Computed values

With PBEsol ΔSCF on r²SCAN+rVV10 geometries, we obtain for a C atom (in C6H5CoO; bonded to H, 2 C and Co; one of 5 alike) of reacted CoCp(CO)2 (split into C6H5CoO (on Ir) and CO (on Ir)) on Ir(111), with a quarter layer of O in fcc hollows (2×2) (coverage 0.98 per nm²) (remark: its lab check passed, but had no case like this; other products may be lower) a core-level C 1s binding energy (from the Fermi level, calibrated to one measured line) of 284.31 eV.